Computed values

Formula & Symmetry & Method & Result & experimental value \\
\hline
lithium orthoantimonate & P2/c, monoclinic & r2SCAN+rVV10 & ρ 4.61 g/cm3; signed distance to the hull of all other phases (positive above) -47 meV/atom; cohesive energy of the solid 4.45 eV/atom & - \\
CaNdAlO₄ & Cmcm, orthorhombic & r2SCAN+rVV10 & ρ 5.62 g/cm3; signed distance to the hull of all other phases (positive above) 23 meV/atom & CaNdAlO4 (K2NiF4 type, I4/mmm): density = 5.52 g/cm³ \\
Mg₂RuH₆ & Fm-3m, cubic & r2SCAN+rVV10 & ρ 3.62 g/cm3; signed distance to the hull of all other phases (positive above) -103 meV/atom; cohesive energy of the solid 3.11 eV/atom & - \\
zircon (ZrSiO₄) & - & r2SCAN+rVV10 & ρ 4.66 g/cm3; signed distance to the hull of all other phases (positive above) -51 meV/atom; cohesive energy of the solid 7.18 eV/atom & density = 4.7 g/cm³ (zircon, mineral) \\
Pd₃Sn₄ & C2/m, monoclinic & DFT (PBEsol) & ρ 9.34 g/cm3; signed distance to the hull of all other phases (positive above) 4 meV/atom; DOS(EF) 0.33 per eV per atom & - \\
Mg2CdZn2Se5 & Imm2 & r2SCAN+rVV10 & ρ 4.56 g/cm3; signed distance to the hull of all other phases (positive above) 19 meV/atom; cohesive energy of the solid 3.22 eV/atom & - \\
Co₃Zn₅ & P4/mmm, tetragonal & DFT (r2SCAN) & ρ 8.35 g/cm3; signed distance to the hull of all other phases (positive above) 61 meV/atom; cohesive energy of the solid 2.70 eV/atom; DOS(EF) 0.27 per eV per atom & - \\
SrCuScSe3 & Cmcm & DFT (r2SCAN) & ρ 5.28 g/cm3; signed distance to the hull of all other phases (positive above) -29 meV/atom; cohesive energy of the solid 4.58 eV/atom & - \\
KScSi₂O₆ & C2/c, monoclinic & DFT (r2SCAN) & ρ 3.25 g/cm3; signed distance to the hull of all other phases (positive above) -14 meV/atom; cohesive energy of the solid 6.27 eV/atom & - \\
CaZn(AsO4)(OH) & P212121 & DFT (r2SCAN) & ρ 4.33 g/cm3; signed distance to the hull of all other phases (positive above) -19 meV/atom; cohesive energy of the solid 4.52 eV/atom & density = 4.13 g/cm³ (austinite) \\
MnPdGe & P-62m & DFT (r2SCAN) & ρ 8.42 g/cm3; signed distance to the hull of all other phases (positive above) -23 meV/atom; cohesive energy of the solid 4.14 eV/atom; DOS(EF) 0.41 per eV per atom & - \\
TiTaSe & P4/nmm & DFT (PBEsol) & ρ 9.52 g/cm3; signed distance to the hull of all other phases (positive above) 48 meV/atom; DOS(EF) 0.55 per eV per atom & - \\
BiCu₃Co₄O₁₂ & Im-3, cubic & r2SCAN+U+rVV10 & ρ 7.56 g/cm3; signed distance to the hull of all other phases (positive above) 46 meV/atom & - \\
BaPtBi & P-6m2, hexagonal & DFT (r2SCAN) & ρ 9.55 g/cm3; signed distance to the hull of all other phases (positive above) -10 meV/atom; cohesive energy of the solid 4.22 eV/atom; DOS(EF) 0.67 per eV per atom & - \\
Pt₂GeO₆ & P4₂/mnm, tetragonal & DFT (r2SCAN) & ρ 9.96 g/cm3; cohesive energy of the solid 4.59 eV/atom & - \\
Mg₃Fe₈Cd & R3m, rhombohedral & DFT (r2SCAN) & ρ 6.01 g/cm3; signed distance to the hull of all other phases (positive above) 195 meV/atom; cohesive energy of the solid 3.46 eV/atom; DOS(EF) 0.75 per eV per atom & - \\
Ca8MnFe2N8 & C2/m & DFT (r2SCAN) & ρ 3.28 g/cm3; signed distance to the hull of all other phases (positive above) 39 meV/atom; cohesive energy of the solid 4.48 eV/atom; DOS(EF) 0.11 per eV per atom & - \\
GaVO4 & I-4 & r2SCAN+rVV10 & ρ 2.84 g/cm3; signed distance to the hull of all other phases (positive above) 89 meV/atom; cohesive energy of the solid 5.48 eV/atom & - \\
NaPt₃Be₂ & P4/mmm, tetragonal & DFT (r2SCAN) & ρ 12.88 g/cm3; signed distance to the hull of all other phases (positive above) 24 meV/atom; cohesive energy of the solid 4.89 eV/atom; DOS(EF) 0.24 per eV per atom & - \\
strontium orthoborate & R-3c, rhombohedral & DFT (r2SCAN) & ρ 4.26 g/cm3; signed distance to the hull of all other phases (positive above) -80 meV/atom; cohesive energy of the solid 6.24 eV/atom & - \\
Mn₃AlC & Pm-3m, cubic & DFT (PBEsol) & ρ 6.38 g/cm3; signed distance to the hull of all other phases (positive above) -8 meV/atom; DOS(EF) 0.67 per eV per atom & - \\
high-temperature cubic Ni₃Sn & - & DFT (r2SCAN) & ρ 9.71 g/cm3; signed distance to the hull of all other phases (positive above) 56 meV/atom; cohesive energy of the solid 4.38 eV/atom; DOS(EF) 0.65 per eV per atom & - \\
Ca5Mo2N7 & P-1 & DFT (r2SCAN) & ρ 3.71 g/cm3; signed distance to the hull of all other phases (positive above) 11 meV/atom; cohesive energy of the solid 5.12 eV/atom & - \\
Ho2Pt8B & Amm2 & DFT (r2SCAN) & ρ 17.77 g/cm3; signed distance to the hull of all other phases (positive above) 75 meV/atom; DOS(EF) 0.42 per eV per atom & - \\